Relaxed structures from a DFT study of C on Mg's site in MgZn3Se4 (P-43m)

They can include metastable forms and reference structures, such as a clean host or a free molecule. Learned potentials proposed many of the starting structures, and made any amorphous part.

A periodic cell (CMg5Se24Zn18), relaxed in HSE06 with forces of up to 0.15 eV/Å left:
48
Lattice="-5.7376 -5.7376 5.7376 -5.7376 5.7376 5.7376 -5.7376 0 -11.4751" pbc="T T T"
Se -7.21 1.417 -7.31
Zn -8.548 2.904 -5.868
Zn -8.659 -2.834 -5.763
Mg -5.756 0.049 -5.733
Se -11.674 4.811 -4.785
Se -10.048 -4.286 -4.309
Se -7.202 -1.47 -4.289
Se -9.934 1.468 -4.34
Zn -11.464 -2.859 -2.905
Zn -5.7 -2.823 -2.858
Zn -8.561 0 -2.87
Zn -2.783 0.142 -2.822
Zn -11.128 2.657 -2.63
Se -7.176 -4.206 -1.451
Se -10.014 -1.426 -1.487
Se -4.261 -1.364 -1.49
Se -12.931 1.526 -1.501
Se -7.199 1.527 -1.492
Se -15.77 -1.395 -1.431
Se -9.932 4.364 -1.439
Zn -8.603 -2.798 0.011
Mg -11.46 0.046 0.001
Mg -5.75 0.06 -0.004
Zn -8.526 2.932 0.044
C -1.826 -1.258 1.29
Se -12.938 -1.436 1.429
Se -4.271 1.538 1.432
Se -9.995 -4.227 1.453
Se -7.202 -1.4 1.488
Se -9.983 1.528 1.456
Se -7.157 4.35 1.489
Zn -2.885 -0.056 2.673
Zn -11.445 -2.809 2.846
Zn -14.286 0.11 2.824
Zn -5.815 -2.881 2.927
Zn -8.587 0.084 2.9
Zn -5.71 2.92 2.902
Se -4.259 -1.415 4.219
Se -9.989 -1.413 4.263
Se -7.228 1.593 4.337
Se -7.078 -4.328 4.375
Zn -8.537 -2.883 5.642
Mg -5.762 0.033 5.704
Mg -11.421 0.066 5.748
Zn -8.61 3.091 5.819
Se -7.21 -1.435 7.194
Se -9.976 1.582 7.21
Zn -8.631 0.04 8.571

A periodic cell (CMg5Se24Zn18, charge -1, net moment 1 μB), relaxed in HSE06:
48
Lattice="-5.7376 -5.7376 5.7376 -5.7376 5.7376 5.7376 -5.7376 0 -11.4751" pbc="T T T"
Se -7.189 1.434 -7.353
Zn -8.542 2.933 -5.926
Mg -5.719 0.078 -5.794
Zn -8.622 -2.815 -5.74
Se -11.814 4.553 -4.541
Se -10.007 -4.279 -4.407
Se -12.909 -1.431 -4.302
Se -7.142 -1.425 -4.32
Se -9.878 1.465 -4.348
Zn -11.39 -2.894 -2.98
Zn -5.702 -2.822 -2.886
Zn -8.528 0.001 -2.885
Zn -2.8 0.143 -2.812
Zn -11.141 2.694 -2.69
Se -7.173 -4.205 -1.473
Se -9.988 -1.425 -1.505
Se -4.292 -1.371 -1.505
Se -12.905 1.543 -1.522
Se -7.177 1.53 -1.488
Se -9.888 4.359 -1.452
Se -15.743 -1.315 -1.408
Zn -8.579 -2.784 0.001
Mg -11.454 0.05 -0.033
Mg -5.738 0.063 0.012
Zn -8.519 2.934 0.043
Se -9.984 -4.213 1.439
Se -12.918 -1.428 1.413
C -2.058 -1.338 1.373
Se -9.973 1.514 1.447
Se -4.309 1.582 1.449
Se -7.181 -1.41 1.508
Se -7.173 4.35 1.505
Zn -2.944 -0.046 2.683
Zn -11.437 -2.793 2.835
Zn -14.309 0.145 2.76
Zn -8.559 0.098 2.913
Zn -5.809 -2.916 2.975
Zn -5.671 2.995 2.961
Se -9.983 -1.404 4.263
Se -4.282 -1.413 4.253
Se -7.232 1.623 4.346
Se -7.105 -4.354 4.408
Zn -8.537 -2.878 5.665
Mg -11.452 0.051 5.744
Mg -5.751 0.07 5.708
Zn -8.691 3.068 5.85
Se -10.02 1.522 7.23
Zn -8.609 -0.006 8.579

A periodic cell (CMg5Se24Zn18, charge -2), relaxed in HSE06 with forces of up to 0.10 eV/Å left:
48
Lattice="-5.7376 -5.7376 5.7376 -5.7376 5.7376 5.7376 -5.7376 0 -11.4751" pbc="T T T"
Se -7.222 1.479 -7.396
Mg -5.697 0.072 -5.933
Zn -8.547 2.949 -5.945
Zn -8.534 -2.805 -5.795
Se -9.936 -4.233 -4.456
Se -7.045 -1.425 -4.369
Se -9.775 1.352 -4.421
Se -11.928 4.706 -3.969
Zn -11.375 -2.92 -3.023
Zn -8.463 -0.053 -2.918
Zn -11.112 2.671 -2.926
Zn -14.377 -0.048 -2.825
Zn -2.859 0.144 -2.79
Se -12.838 1.53 -1.586
Se -7.159 -4.206 -1.494
Se -9.953 -1.442 -1.528
Se -4.269 -1.417 -1.459
Se -7.149 1.502 -1.504
Se -9.829 4.294 -1.479
Se -15.8 -1.265 -1.298
Mg -11.428 0.048 -0.074
Zn -8.56 -2.794 -0.004
Mg -5.714 0.051 0.016
Zn -8.492 2.916 0.036
Se -10.001 -4.229 1.397
Se -12.897 -1.417 1.391
C -2.189 -1.287 1.423
Se -9.947 1.491 1.436
Se -4.447 1.727 1.435
Se -7.167 -1.423 1.514
Se -7.218 4.37 1.529
Zn -3.093 0.064 2.564
Zn -14.316 0.136 2.739
Zn -11.439 -2.803 2.801
Zn -11.397 2.915 2.847
Zn -8.537 0.1 2.919
Zn -5.807 -2.954 3.003
Zn -5.723 3.088 3.048
Se -10 -1.394 4.239
Se -4.274 -1.425 4.221
Se -7.156 -4.357 4.434
Se -7.232 1.61 4.384
Zn -8.567 -2.85 5.676
Mg -11.483 0.03 5.742
Mg -5.735 0.023 5.697
Zn -8.634 3.024 5.99
Se -7.189 -1.425 7.183
Se -10.058 1.45 7.258

A periodic cell (CMg5Se24Zn18, charge -4), relaxed in HSE06:
48
Lattice="-5.7376 -5.7376 5.7376 -5.7376 5.7376 5.7376 -5.7376 0 -11.4751" pbc="T T T"
Zn -8.527 -0.143 -8.679
Se -7.225 1.432 -7.197
Mg -11.453 -0.128 -5.751
Zn -8.705 2.915 -5.842
Zn -8.726 -2.971 -5.695
Mg -5.788 -0.05 -5.731
Se -12.684 4.429 -4.371
Se -10.021 1.425 -4.291
Se -4.389 1.48 -4.308
Se -9.976 -4.404 -4.198
Se -7.195 -1.574 -4.238
Se -12.908 -1.478 -4.18
Zn -2.76 -0.028 -2.953
Zn -11.42 -2.971 -2.903
Zn -8.628 -0.074 -2.924
Zn -11.57 2.875 -2.927
Zn -14.369 -0.045 -2.793
Zn -5.73 -2.915 -2.703
Se -4.192 -1.442 -1.458
Se -7.192 1.355 -1.546
Se -10.023 -1.48 -1.439
Se -12.914 1.449 -1.397
Se -10.028 4.205 -1.444
Zn -8.689 2.649 -0.093
Mg -5.682 0.014 0.02
Zn -8.611 -2.873 0.064
Mg -11.533 -0.076 0.059
Se -7.287 3.891 1.36
Se -13.009 -1.501 1.532
Se -7.256 -1.352 1.458
Se -10.094 1.384 1.538
Se -4.193 1.43 1.468
Zn -5.919 -3.072 2.723
Zn -11.431 -2.806 2.931
Zn -5.632 2.855 2.868
C -6.842 -4.807 3.028
Zn -8.681 -0.053 3.008
Zn -14.294 0.072 3.014
Se -4.262 -1.547 4.203
Se -7.118 1.406 4.259
Se -4.392 4.361 4.332
Se -10.113 -1.408 4.437
Se -12.83 1.388 4.538
Se -6.73 -4.27 4.919
Zn -8.518 -2.877 5.603
Zn -8.321 2.987 5.735
Mg -11.82 0.347 6.894
Se -9.651 1.58 7.16

A periodic cell (CMg5Se24Zn18, charge -3, net moment 1 μB), relaxed in HSE06:
48
Lattice="-5.7376 -5.7376 5.7376 -5.7376 5.7376 5.7376 -5.7376 0 -11.4751" pbc="T T T"
Se -7.15 1.512 -7.26
Zn -8.603 2.967 -5.851
Mg -5.661 0.058 -5.798
Zn -8.697 -2.855 -5.707
Mg -11.487 0.16 -5.697
Se -12.359 4.175 -4.699
Se -10.079 -4.335 -4.399
Se -7.174 -1.413 -4.372
Se -12.891 -1.395 -4.271
Se -9.866 1.506 -4.261
Zn -11.355 -2.87 -2.979
Zn -2.827 0.174 -2.88
Zn -11.412 2.933 -2.882
Zn -14.343 -0.025 -2.829
Zn -8.417 0.112 -2.842
Se -4.287 -1.452 -1.744
Se -7.144 -4.236 -1.543
Se -9.919 -1.402 -1.532
Se -12.919 1.558 -1.487
Se -9.891 4.306 -1.463
Se -6.961 1.406 -1.379
Se -15.761 -1.246 -1.327
Zn -8.467 -2.758 -0.056
Mg -11.446 0.032 -0.082
Zn -8.424 2.864 -0.081
Mg -4.705 -0.454 0.532
C -2.73 -1.099 1.345
Se -9.958 -4.136 1.377
Se -12.893 -1.414 1.431
Se -7.004 -1.418 1.423
Se -9.921 1.467 1.35
Se -7.201 4.396 1.435
Se -4.364 1.821 1.548
Zn -11.463 2.865 2.696
Zn -14.374 0.1 2.759
Zn -8.454 0.056 2.79
Zn -11.467 -2.838 2.88
Zn -2.958 0.138 2.854
Zn -5.82 -2.933 3.023
Zn -5.764 3.144 3.041
Se -9.924 -1.387 4.191
Se -7.254 1.573 4.282
Se -7.164 -4.365 4.42
Se -4.36 -1.399 4.358
Zn -8.548 -2.844 5.702
Mg -11.408 0.033 5.695
Zn -8.731 3.028 5.814
Se -10.035 1.46 7.257

A periodic cell (CMg5Se24Zn18, charge -2, net moment 2 μB), relaxed in HSE06 with forces of up to 0.11 eV/Å left:
48
Lattice="-5.7376 -5.7376 5.7376 -5.7376 5.7376 5.7376 -5.7376 0 -11.4751" pbc="T T T"
Se -7.179 1.427 -7.362
Zn -8.537 2.911 -5.922
Zn -8.599 -2.823 -5.759
Mg -5.683 0.076 -5.828
Mg -11.479 0.096 -5.731
Se -11.92 4.54 -4.475
Se -9.967 -4.269 -4.409
Se -7.116 -1.42 -4.35
Se -12.897 -1.43 -4.295
Se -9.838 1.453 -4.33
Zn -11.372 -2.913 -2.993
Zn -5.708 -2.832 -2.924
Zn -14.328 -0.009 -2.872
Zn -8.505 -0.003 -2.899
Zn -11.221 2.871 -2.854
Zn -2.814 0.14 -2.801
Se -12.868 1.579 -1.563
Se -7.157 -4.208 -1.481
Se -9.968 -1.427 -1.509
Se -4.322 -1.387 -1.546
Se -7.146 1.516 -1.482
Se -15.711 -1.306 -1.386
Se -9.833 4.34 -1.424
Mg -11.454 0.07 -0.074
Zn -8.557 -2.781 -0.004
Mg -5.692 0.057 0.02
Zn -8.497 2.921 0.049
Se -9.976 -4.204 1.431
Se -12.895 -1.419 1.401
C -2.241 -1.353 1.38
Se -9.959 1.489 1.439
Se -7.158 -1.415 1.508
Se -4.339 1.619 1.475
Se -7.178 4.35 1.527
Zn -2.997 -0.068 2.689
Zn -11.432 -2.787 2.829
Zn -14.317 0.126 2.769
Zn -8.534 0.094 2.919
Zn -5.799 -2.938 2.996
Zn -5.665 3.033 3.001
Se -9.972 -1.406 4.266
Se -4.321 -1.417 4.297
Se -7.119 -4.365 4.424
Se -7.238 1.626 4.358
Zn -8.536 -2.886 5.694
Mg -11.465 0.029 5.745
Zn -8.741 3.063 5.86
Se -10.048 1.474 7.24

A periodic cell (CMg5Se24Zn18, charge +2), relaxed in DD-RSH-CAM:
48
Lattice="-5.7376 -5.7376 5.7376 -5.7376 5.7376 5.7376 -5.7376 0 -11.4751" pbc="T T T"
Zn -8.564 0.142 -8.635
Se -7.26 1.532 -7.121
Zn -8.632 -2.906 -5.855
Mg -5.791 0.01 -5.658
Zn -8.657 2.943 -5.613
Se -10.302 -4.534 -4.572
Se -7.278 -1.552 -4.3
Se -10.017 1.434 -4.28
Se -12.99 -1.42 -4.212
Se -4.23 1.415 -4.205
Zn -11.574 -2.911 -2.888
Zn -8.601 -0.047 -2.854
Zn -11.355 2.952 -2.932
Zn -2.846 -0.096 -2.832
Zn -5.724 2.827 -2.84
Se -10.015 -1.574 -1.522
Se -12.872 1.537 -1.548
Se -4.341 -1.438 -1.45
Se -7.214 1.432 -1.45
Se -10.042 4.329 -1.422
Se -16.032 -1.128 -1.171
Mg -11.424 -0.004 -0.086
Zn -8.605 -2.944 -0.003
Zn -8.605 2.863 -0.004
Mg -5.788 -0.005 0.083
Se -1.172 -1.124 1.164
Se -12.871 -1.439 1.444
Se -9.996 1.432 1.444
Se -7.17 4.326 1.418
Se -7.194 -1.577 1.519
Se -4.338 1.539 1.54
Zn -14.362 -0.098 2.829
Zn -8.609 -0.047 2.848
Zn -11.487 2.828 2.833
Zn -5.631 -2.91 2.88
Zn -5.85 2.956 2.928
Se -4.219 -1.417 4.205
Se -12.979 1.415 4.199
Se -9.937 -1.549 4.293
Se -7.19 1.434 4.272
Se -6.909 -4.532 4.566
Zn -8.555 2.942 5.602
C -5.738 -5.697 5.736
Mg -11.423 0.01 5.656
Mg -5.736 -0.026 5.734
Zn -8.581 -2.904 5.845
Se -9.947 1.532 7.112
Zn -8.643 0.139 8.624

A periodic cell (CMg5Se24Zn18, charge +1, net moment 1 μB), relaxed in DD-RSH-CAM with forces of up to 0.15 eV/Å left:
48
Lattice="-5.7376 -5.7376 5.7376 -5.7376 5.7376 5.7376 -5.7376 0 -11.4751" pbc="T T T"
Zn -8.573 0.121 -8.637
Se -7.169 1.446 -7.148
Zn -8.659 -2.923 -5.899
Zn -8.642 2.949 -5.84
Mg -5.764 -0.033 -5.642
Se -10.368 -4.47 -4.494
Se -7.311 -1.572 -4.315
Se -9.976 1.486 -4.328
Se -4.229 1.413 -4.192
Zn -11.552 -2.88 -2.878
Zn -8.63 -0.02 -2.886
Zn -11.359 2.945 -2.949
Zn -5.738 2.86 -2.857
Zn -2.833 -0.12 -2.823
Se -7.276 -4.324 -1.554
Se -12.906 1.523 -1.604
Se -10.024 -1.52 -1.493
Se -4.354 -1.474 -1.475
Se -7.21 1.426 -1.466
Se -10.029 4.293 -1.418
Mg -11.477 0.025 -0.087
Zn -8.626 -2.932 -0.006
Mg -5.802 -0.05 0.047
Zn -8.569 2.862 0.012
Se -1.254 -1.073 1.228
Se -12.905 -1.466 1.401
Se -9.996 1.429 1.43
Se -4.317 1.454 1.44
Se -7.136 4.304 1.444
Se -7.197 -1.594 1.529
Zn -14.388 -0.129 2.8
Zn -11.511 2.807 2.81
Zn -5.606 -2.929 2.887
Zn -8.59 -0.023 2.861
Zn -5.637 2.959 2.902
Se -4.243 -1.399 4.21
Se -7.157 1.485 4.218
Se -9.979 -1.49 4.285
Se -7.003 -4.462 4.61
Zn -8.554 2.928 5.59
Mg -11.451 0.047 5.681
Mg -5.723 0.038 5.708
Zn -8.608 -2.868 5.807
C -6.043 -5.402 6.019
Se -9.911 1.508 7.128
Se -7.168 -1.433 7.161
Zn -8.629 -0.047 8.597
Se -10.065 -1.327 10.064

A periodic cell (CMg5Se24Zn18), relaxed in DD-RSH-CAM with forces of up to 0.16 eV/Å left:
48
Lattice="-5.7376 -5.7376 5.7376 -5.7376 5.7376 5.7376 -5.7376 0 -11.4751" pbc="T T T"
Se -7.202 1.409 -7.3
Zn -8.55 2.901 -5.866
Zn -8.664 -2.837 -5.766
Mg -5.755 0.046 -5.731
Se -11.658 4.815 -4.789
Se -10.061 -4.294 -4.315
Se -7.198 -1.468 -4.299
Se -9.945 1.463 -4.349
Zn -11.468 -2.855 -2.904
Zn -5.699 -2.821 -2.858
Zn -8.563 0.001 -2.876
Zn -2.782 0.143 -2.819
Zn -11.147 2.672 -2.647
Se -10.022 -1.418 -1.482
Se -4.265 -1.357 -1.481
Se -12.93 1.517 -1.493
Se -7.194 1.519 -1.485
Se -7.168 -4.212 -1.444
Se -15.781 -1.389 -1.423
Se -9.944 4.37 -1.436
Zn -8.604 -2.798 0.01
Mg -11.461 0.046 0
Mg -5.75 0.06 -0.004
Zn -8.529 2.936 0.041
C -1.795 -1.261 1.295
Se -10.002 -4.236 1.448
Se -12.932 -1.428 1.422
Se -9.991 1.521 1.446
Se -4.276 1.53 1.426
Se -7.195 -1.395 1.481
Se -7.151 4.359 1.481
Zn -2.877 -0.05 2.684
Zn -11.446 -2.808 2.848
Zn -14.287 0.109 2.827
Zn -5.814 -2.882 2.929
Zn -8.587 0.085 2.899
Zn -5.711 2.918 2.898
Se -4.267 -1.405 4.226
Se -9.994 -1.407 4.27
Se -7.22 1.584 4.343
Se -7.065 -4.338 4.388
Zn -8.535 -2.883 5.645
Mg -5.761 0.031 5.705
Mg -11.42 0.067 5.748
Zn -8.601 3.082 5.814
Se -7.206 -1.425 7.189
Se -9.984 1.578 7.202
Zn -8.636 0.042 8.574

A periodic cell (CMg5Se24Zn18, charge -1, net moment 1 μB), relaxed in DD-RSH-CAM with forces of up to 0.10 eV/Å left:
48
Lattice="-5.7376 -5.7376 5.7376 -5.7376 5.7376 5.7376 -5.7376 0 -11.4751" pbc="T T T"
Se -7.177 1.429 -7.343
Zn -8.542 2.935 -5.924
Mg -5.715 0.076 -5.792
Zn -8.622 -2.817 -5.743
Se -11.829 4.564 -4.552
Se -10.012 -4.284 -4.417
Se -9.886 1.462 -4.358
Se -12.902 -1.421 -4.307
Se -7.134 -1.42 -4.329
Zn -11.388 -2.892 -2.984
Zn -5.701 -2.824 -2.887
Zn -8.53 0.001 -2.89
Zn -2.797 0.144 -2.81
Zn -11.155 2.705 -2.703
Se -7.167 -4.212 -1.466
Se -9.996 -1.418 -1.5
Se -4.298 -1.364 -1.498
Se -12.901 1.535 -1.516
Se -7.172 1.521 -1.48
Se -15.748 -1.305 -1.399
Se -9.897 4.367 -1.449
Zn -8.578 -2.784 0.001
Mg -11.456 0.049 -0.034
Mg -5.738 0.062 0.014
Zn -8.522 2.936 0.041
Se -9.988 -4.22 1.436
Se -12.909 -1.422 1.408
C -2.06 -1.342 1.378
Se -9.979 1.504 1.437
Se -4.317 1.579 1.442
Se -7.172 -1.408 1.504
Se -7.167 4.357 1.498
Zn -2.941 -0.029 2.703
Zn -11.438 -2.795 2.838
Zn -14.311 0.145 2.759
Zn -8.558 0.096 2.911
Zn -5.805 -2.919 2.979
Zn -5.669 3.001 2.962
Se -9.987 -1.399 4.27
Se -4.288 -1.403 4.261
Se -7.093 -4.365 4.422
Se -7.221 1.614 4.35
Zn -8.533 -2.878 5.667
Mg -11.452 0.049 5.743
Mg -5.748 0.069 5.711
Zn -8.689 3.047 5.835
Se -10.028 1.512 7.222
Zn -8.61 -0.004 8.582

A periodic cell (CMg5Se24Zn18, charge -2), relaxed in DD-RSH-CAM:
48
Lattice="-5.7376 -5.7376 5.7376 -5.7376 5.7376 5.7376 -5.7376 0 -11.4751" pbc="T T T"
Se -7.217 1.481 -7.384
Mg -5.696 0.071 -5.937
Zn -8.553 2.957 -5.938
Zn -8.529 -2.803 -5.802
Se -9.937 -4.234 -4.467
Se -7.035 -1.42 -4.378
Se -9.784 1.346 -4.43
Se -11.941 4.723 -3.979
Zn -11.375 -2.921 -3.028
Zn -8.465 -0.057 -2.921
Zn -11.119 2.683 -2.932
Zn -14.379 -0.047 -2.82
Zn -2.858 0.146 -2.788
Se -12.831 1.523 -1.582
Se -7.154 -4.215 -1.488
Se -9.962 -1.439 -1.521
Se -4.275 -1.412 -1.451
Se -7.145 1.49 -1.498
Se -9.836 4.301 -1.475
Se -15.811 -1.251 -1.285
Mg -11.43 0.047 -0.076
Zn -8.559 -2.796 -0.003
Mg -5.714 0.05 0.019
Zn -8.492 2.915 0.034
Se -10.008 -4.239 1.389
Se -12.887 -1.41 1.387
C -2.195 -1.286 1.422
Se -9.953 1.48 1.426
Se -4.457 1.726 1.429
Se -7.157 -1.421 1.511
Se -7.213 4.378 1.522
Zn -3.081 0.083 2.585
Zn -14.32 0.135 2.736
Zn -11.44 -2.807 2.803
Zn -11.396 2.911 2.846
Zn -8.536 0.097 2.918
Zn -5.804 -2.959 3.008
Zn -5.722 3.095 3.052
Se -10.005 -1.39 4.245
Se -4.276 -1.416 4.226
Se -7.145 -4.37 4.449
Se -7.219 1.598 4.388
Zn -8.564 -2.852 5.679
Mg -11.483 0.028 5.741
Mg -5.731 0.019 5.698
Zn -8.63 3.008 5.974
Se -7.185 -1.416 7.179
Se -10.063 1.441 7.249

A periodic cell (CMg5Se24Zn18, charge -3, net moment 1 μB), relaxed in DD-RSH-CAM:
48
Lattice="-5.7376 -5.7376 5.7376 -5.7376 5.7376 5.7376 -5.7376 0 -11.4751" pbc="T T T"
Se -7.133 1.511 -7.247
Mg -5.654 0.056 -5.795
Zn -8.603 2.97 -5.849
Zn -8.698 -2.855 -5.712
Mg -11.485 0.161 -5.693
Se -12.382 4.202 -4.707
Se -10.088 -4.343 -4.411
Se -7.168 -1.406 -4.381
Se -12.885 -1.386 -4.276
Se -9.872 1.503 -4.263
Zn -11.354 -2.87 -2.983
Zn -2.823 0.175 -2.877
Zn -11.425 2.943 -2.896
Zn -14.345 -0.022 -2.828
Zn -8.413 0.112 -2.839
Se -4.291 -1.451 -1.739
Se -9.925 -1.396 -1.528
Se -12.911 1.553 -1.483
Se -9.899 4.307 -1.458
Se -6.945 1.39 -1.364
Se -15.766 -1.233 -1.314
Zn -8.463 -2.756 -0.058
Mg -11.447 0.029 -0.084
Zn -8.421 2.857 -0.081
Mg -4.71 -0.446 0.525
C -2.756 -1.099 1.348
Se -9.928 1.455 1.342
Se -9.96 -4.141 1.371
Se -12.883 -1.41 1.429
Se -6.989 -1.417 1.415
Se -7.196 4.402 1.425
Se -4.374 1.821 1.547
Zn -11.466 2.859 2.695
Zn -14.381 0.097 2.754
Zn -8.451 0.051 2.783
Zn -11.465 -2.842 2.884
Zn -2.96 0.152 2.865
Zn -5.812 -2.938 3.026
Zn -5.77 3.153 3.052
Se -9.926 -1.382 4.196
Se -12.878 1.488 4.199
Se -7.245 1.558 4.286
Se -7.154 -4.376 4.434
Se -4.364 -1.385 4.363
Zn -8.545 -2.845 5.706
Mg -11.406 0.031 5.693
Zn -8.721 3.019 5.801
Se -10.04 1.454 7.244

A periodic cell (CMg5Se24Zn18, charge -4), relaxed in DD-RSH-CAM:
48
Lattice="-5.7376 -5.7376 5.7376 -5.7376 5.7376 5.7376 -5.7376 0 -11.4751" pbc="T T T"
Zn -8.522 -0.137 -8.687
Se -7.225 1.428 -7.186
Mg -11.455 -0.129 -5.751
Zn -8.709 2.918 -5.836
Zn -8.734 -2.978 -5.7
Mg -5.795 -0.054 -5.732
Se -12.668 4.446 -4.383
Se -10.027 1.414 -4.296
Se -4.405 1.467 -4.311
Se -9.979 -4.416 -4.197
Se -7.192 -1.579 -4.247
Se -12.905 -1.47 -4.183
Zn -2.766 -0.03 -2.959
Zn -11.424 -2.975 -2.903
Zn -8.63 -0.082 -2.925
Zn -11.57 2.876 -2.934
Zn -14.379 -0.038 -2.789
Zn -5.733 -2.919 -2.699
Se -7.187 1.344 -1.543
Se -10.028 -1.482 -1.426
Se -4.205 -1.432 -1.449
Se -12.905 1.443 -1.393
Se -10.04 4.21 -1.438
Zn -8.697 2.642 -0.096
Mg -5.683 0.02 0.023
Zn -8.604 -2.883 0.078
Mg -11.534 -0.079 0.058
Se -7.288 3.896 1.349
Se -13.002 -1.498 1.528
Se -7.246 -1.34 1.456
Se -10.102 1.373 1.534
Se -4.199 1.432 1.461
Zn -5.901 -3.062 2.727
Zn -11.43 -2.807 2.94
Zn -5.635 2.866 2.87
C -6.836 -4.808 3.007
Zn -8.68 -0.053 3.014
Zn -14.29 0.069 3.022
Se -4.265 -1.533 4.206
Se -7.108 1.401 4.265
Se -4.402 4.372 4.346
Se -10.121 -1.4 4.453
Se -12.816 1.375 4.553
Se -6.724 -4.274 4.894
Zn -8.514 -2.88 5.606
Zn -8.313 3.003 5.726
Mg -11.811 0.345 6.892
Se -9.65 1.587 7.149

A periodic cell (CMg5Se24Zn18, charge -2, net moment 2 μB), relaxed in DD-RSH-CAM:
48
Lattice="-5.7376 -5.7376 5.7376 -5.7376 5.7376 5.7376 -5.7376 0 -11.4751" pbc="T T T"
Se -7.169 1.423 -7.353
Zn -8.538 2.914 -5.92
Zn -8.597 -2.822 -5.765
Mg -5.68 0.075 -5.827
Mg -11.478 0.097 -5.728
Se -11.937 4.558 -4.492
Se -9.97 -4.273 -4.421
Se -7.108 -1.413 -4.36
Se -12.891 -1.421 -4.301
Se -9.846 1.45 -4.338
Zn -11.371 -2.912 -2.999
Zn -14.327 -0.005 -2.87
Zn -8.506 -0.005 -2.9
Zn -11.228 2.884 -2.865
Zn -2.81 0.14 -2.797
Se -12.858 1.575 -1.559
Se -7.153 -4.219 -1.475
Se -9.976 -1.423 -1.503
Se -4.329 -1.381 -1.54
Se -7.14 1.506 -1.475
Se -15.713 -1.293 -1.376
Se -9.841 4.347 -1.419
Mg -11.457 0.069 -0.077
Zn -8.556 -2.784 -0.005
Mg -5.69 0.056 0.023
Zn -8.5 2.917 0.049
Se -9.98 -4.212 1.427
Se -12.887 -1.413 1.395
C -2.247 -1.358 1.387
Se -9.967 1.476 1.431
Se -7.148 -1.412 1.502
Se -4.348 1.617 1.471
Se -7.174 4.355 1.52
Zn -2.993 -0.054 2.706
Zn -11.433 -2.79 2.831
Zn -14.321 0.125 2.765
Zn -11.447 2.902 2.812
Zn -8.533 0.091 2.918
Zn -5.795 -2.94 3.001
Zn -5.664 3.041 3.007
Se -9.977 -1.403 4.274
Se -4.329 -1.405 4.305
Se -7.107 -4.378 4.437
Se -7.229 1.618 4.363
Zn -8.533 -2.888 5.697
Mg -11.467 0.026 5.745
Zn -8.74 3.049 5.85
Se -10.056 1.465 7.231

A periodic cell (CMg5Se24Zn18, net moment 2 μB), relaxed in HSE06:
48
Lattice="-5.7376 -5.7376 5.7376 -5.7376 5.7376 5.7376 -5.7376 0 -11.4751" pbc="T T T"
Se -7.186 1.47 -7.336
Se -9.987 -1.402 -7.199
Zn -8.561 2.959 -5.912
Mg -5.729 0.075 -5.801
Zn -8.594 -2.815 -5.719
Se -11.821 4.564 -4.54
Se -10.043 -4.265 -4.441
Se -12.885 -1.425 -4.265
Se -7.128 -1.421 -4.311
Se -9.882 1.478 -4.344
Zn -11.365 -2.896 -2.949
Zn -5.711 -2.84 -2.897
Zn -14.324 0.003 -2.869
Zn -8.537 -0.008 -2.896
Zn -2.883 -0.002 -2.912
Zn -11.125 2.684 -2.666
Se -7.189 -4.227 -1.503
Se -9.969 -1.431 -1.485
Se -4.299 -1.397 -1.491
Se -7.19 1.518 -1.494
Se -12.905 1.551 -1.509
Se -9.889 4.368 -1.453
Se -15.768 -1.287 -1.42
Zn -8.563 -2.807 -0.019
Mg -11.454 0.04 -0.028
Mg -5.746 0.072 -0.005
Zn -8.536 2.918 0.024
Se -9.983 -4.217 1.44
Se -12.916 -1.433 1.422
C -2.063 -1.329 1.375
Se -7.178 -1.414 1.501
Se -9.967 1.5 1.451
Se -4.312 1.55 1.478
Se -7.158 4.316 1.486
Zn -2.906 -0.036 2.719
Zn -14.34 0.133 2.729
Zn -11.462 -2.81 2.841
Zn -5.656 -2.82 2.877
Zn -8.553 0.108 2.917
Zn -5.668 2.989 2.975
Se -7.295 -4.132 4.19
Se -9.977 -1.42 4.263
Se -7.226 1.627 4.341
Mg -11.47 0.055 5.719
Mg -5.751 0.081 5.717
Zn -8.618 -2.786 5.821
Zn -8.667 3.055 5.844
Se -9.994 1.497 7.206

A periodic cell (CMg5Se24Zn18), relaxed in HSE06 with forces of up to 0.22 eV/Å left:
48
Lattice="-5.7376 -5.7376 5.7376 -5.7376 5.7376 5.7376 -5.7376 0 -11.4751" pbc="T T T"
Se -7.201 1.427 -7.316
Zn -8.547 2.911 -5.877
Zn -8.655 -2.828 -5.767
Mg -5.75 0.049 -5.752
Se -11.69 4.768 -4.736
Se -10.048 -4.287 -4.328
Se -7.193 -1.463 -4.303
Se -9.93 1.471 -4.346
Zn -11.451 -2.859 -2.921
Zn -5.7 -2.819 -2.873
Zn -8.553 0.001 -2.88
Zn -2.794 0.149 -2.827
Zn -11.116 2.647 -2.623
Se -7.169 -4.207 -1.465
Se -10.003 -1.428 -1.494
Se -4.274 -1.356 -1.498
Se -12.93 1.533 -1.504
Se -7.198 1.533 -1.501
Se -9.922 4.367 -1.453
Se -15.773 -1.381 -1.425
Zn -8.593 -2.8 0.003
Mg -11.455 0.041 -0.009
Mg -5.755 0.069 -0.009
Zn -8.522 2.94 0.037
C -1.858 -1.253 1.293
Se -9.999 -4.232 1.436
Se -12.934 -1.437 1.423
Se -9.977 1.529 1.445
Se -4.29 1.55 1.432
Se -7.195 -1.395 1.479
Se -7.164 4.356 1.492
Zn -2.913 -0.033 2.687
Zn -11.437 -2.805 2.838
Zn -14.284 0.116 2.804
Zn -5.829 -2.88 2.933
Zn -8.587 0.083 2.897
Zn -5.718 2.939 2.911
Se -4.266 -1.419 4.216
Se -9.999 -1.405 4.27
Se -7.235 1.601 4.335
Se -7.099 -4.321 4.373
Zn -8.546 -2.874 5.646
Mg -5.767 0.037 5.704
Mg -11.427 0.073 5.751
Zn -8.644 3.091 5.809
Se -7.213 -1.434 7.195
Se -9.985 1.587 7.22
Zn -8.63 0.04 8.574
